Calculated properties

Formula & Case & Method & Monoclinic angle [degrees] & Volume per cation site [Å³] \\
\hline
monoclinic (P21/c) Hf0.5Zr0.5O2 with Sr on 3.12% of the cation sites and Ta on 6.25% of the cation sites & stress-free, one quasi-random Zr15Hf14Ta2SrO64 cell & r2SCAN+rVV10 & 99.0 & 34.73 \\